According to DFT (r2SCAN), ZrIrSi (Pnma) (r2SCAN-optimized geometry with lattice parameters b < a < c) has an a-axis ρ₀λ figure of merit in the constant-mean-free-path approximation of 25.8 ×10⁻¹⁶ Ω m², a ρ₀λ product along b (constant mean free path approximation) of 17.1 ×10⁻¹⁶ Ω m², a ρλ along the c axis at constant λ of 15.1 ×10⁻¹⁶ Ω m² and a ρλ (constant λ, from direction-averaged σ) of 18.4 ×10⁻¹⁶ Ω m².

At the LAK level, Au (r²SCAN geometry) shows a ρ₀λ product (constant mean free path approximation) of 8.51 ×10⁻¹⁶ Ω m².